DFT results

cadmium arsenide (CdAs2) in I4122, tetragonal, temperature: 900, bands: hse06, carriers: electrons, doping: 19 by phonons at Γ and the response to a field (r²SCAN+rVV10) → static relative permittivity supplied to AMSET 17.7, effective energy of the polar optical phonons 13 meV
InGeTe3 in P-31m, trigonal by phonons at Γ and the response to a field (r²SCAN+rVV10) → static relative permittivity supplied to AMSET 18.2, effective energy of the polar optical phonons 16 meV
CdZnSeS in R3m, rhombohedral by phonons at Γ and the response to a field (r²SCAN) → static relative permittivity supplied to AMSET 10.0, effective energy of the polar optical phonons 32 meV
Zn2SbAs in Pca21, orthorhombic, temperature: 600, bands: hse06, carriers: holes, doping: 19 by phonons at Γ and the response to a field (r²SCAN) → static relative permittivity supplied to AMSET 26.0, effective energy of the polar optical phonons 18 meV
AgCuB2Se4 in I-4, tetragonal, temperature: 900, bands: hse06, carriers: electrons, doping: 19 by phonons at Γ and the response to a field (r²SCAN) → static relative permittivity supplied to AMSET 10.2, effective energy of the polar optical phonons 32 meV
copper titanium selenide (Cu2TiSe3) in C222, orthorhombic, temperature: 600, bands: hse06, carriers: holes, doping: 19 by phonons at Γ and the response to a field (r²SCAN+rVV10) → static relative permittivity supplied to AMSET 10.4, effective energy of the polar optical phonons 23 meV
CaLuCuZn3As4 in P3m1, trigonal, temperature: 900, bands: hse06, carriers: electrons, doping: 19 by phonons at Γ and the response to a field (r²SCAN) → static relative permittivity supplied to AMSET 22.6, effective energy of the polar optical phonons 26 meV
Mg3SbAs in P3m1, trigonal, temperature: 600, bands: hse06, carriers: electrons, doping: 19 by phonons at Γ and the response to a field (r²SCAN+rVV10) → static relative permittivity supplied to AMSET 23.9, effective energy of the polar optical phonons 28 meV
tin arsenide (SnAs2) in Pbam, orthorhombic, temperature: 300, bands: hse06, carriers: electrons, doping: 19 by phonons at Γ and the response to a field (r²SCAN+rVV10) → static relative permittivity supplied to AMSET 15.9, effective energy of the polar optical phonons 20 meV
silver copper oxide (AgCu3O2) in R-3m, rhombohedral, temperature: 900, bands: hse06, carriers: electrons, doping: 19 by phonons at Γ and the response to a field (r²SCAN+U) → static relative permittivity supplied to AMSET 8.4, effective energy of the polar optical phonons 24 meV
Cu2SiTe3 in Pnma, orthorhombic, temperature: 900, bands: hse06, carriers: holes, doping: 19 by phonons at Γ and the response to a field (r²SCAN) → static relative permittivity supplied to AMSET 14.2, effective energy of the polar optical phonons 26 meV
FeAsP in Pmn21, orthorhombic, temperature: 900, bands: hse06, carriers: holes, doping: 19 by phonons at Γ and the response to a field (r²SCAN) → static relative permittivity supplied to AMSET 33.1, effective energy of the polar optical phonons 48 meV
CuTcO4 in Cmcm, temperature: 600, bands: hse06, carriers: holes, doping: 19 by phonons at Γ and the response to a field (r²SCAN+U) → static relative permittivity supplied to AMSET 9.4, effective energy of the polar optical phonons 24 meV
silver gold tantalum telluride (Ag2AuTaTe4) in P-42m, tetragonal, temperature: 600, bands: hse06, carriers: holes, doping: 19 by phonons at Γ and the response to a field (r²SCAN+rVV10) → static relative permittivity supplied to AMSET 8.1, effective energy of the polar optical phonons 12 meV
BaCu2GeSe4 in P3121, trigonal by phonons at Γ and the response to a field (r²SCAN+rVV10) → static relative permittivity supplied to AMSET 11.8, effective energy of the polar optical phonons 19 meV
barium zinc nitride (Ba2ZnN2) in I4/mmm, tetragonal by phonons at Γ and the response to a field (r²SCAN) → static relative permittivity supplied to AMSET 28.6, effective energy of the polar optical phonons 35 meV